DFT (r2SCAN) predicts that Y2Ir2AlGa2 (space group No. 8) has a mean nearest-neighbour (NN) separation for yttrium of 2.928 Å.